Calculated properties

AgCuGa2Se4 [I-4] by Boltzmann equation in r2SCAN => wave-like tunneling fraction of the lattice thermal conductivity at 300 K from the Boltzmann transport equation with r2SCAN 5.00 %, ratio of maximum to minimum directional lattice thermal conductivity at 300 K from the Boltzmann transport equation with the r2SCAN functional 1.08, lattice thermal conductivity along the least conductive direction at 300 K (BTE, r2SCAN) 2.04 W m⁻¹ K⁻¹, mean relative phonon linewidth at 300 K (BTE, r2SCAN) 3.40 %, avg. lattice thermal conductivity (LTC) at 300 K with the r2SCAN meta-GGA 2.15 W m⁻¹ K⁻¹
ErAsSe [Pnma] by Boltzmann equation in r2SCAN+rVV10 => wave-like tunneling fraction of the lattice thermal conductivity at 300 K from the Boltzmann transport equation with r2SCAN 1.82 %, mean relative phonon linewidth at 300 K (BTE, r2SCAN) 0.70 %
monoclinic Cu2HfSe3 [C2/m] by Boltzmann equation in r2SCAN => wave-like tunneling fraction of the lattice thermal conductivity at 300 K from the Boltzmann transport equation with r2SCAN 11.11 %, ratio of maximum to minimum directional lattice thermal conductivity at 300 K from the Boltzmann transport equation with the r2SCAN functional 2.12, lattice thermal conductivity along the least conductive direction at 300 K (BTE, r2SCAN) 0.82 W m⁻¹ K⁻¹, mean relative phonon linewidth at 300 K (BTE, r2SCAN) 5.51 %, avg. lattice thermal conductivity (LTC) at 300 K with the r2SCAN meta-GGA 1.34 W m⁻¹ K⁻¹
MoSi2-type OsAl2 by Boltzmann equation in r2SCAN => wave-like tunneling fraction of the lattice thermal conductivity at 300 K from the Boltzmann transport equation with r2SCAN 0.41 %, ratio of maximum to minimum directional lattice thermal conductivity at 300 K from the Boltzmann transport equation with the r2SCAN functional 1.03, lattice thermal conductivity along the least conductive direction at 300 K (BTE, r2SCAN) 22.79 W m⁻¹ K⁻¹, mean relative phonon linewidth at 300 K (BTE, r2SCAN) 0.79 %, avg. lattice thermal conductivity (LTC) at 300 K with the r2SCAN meta-GGA 23.2 W m⁻¹ K⁻¹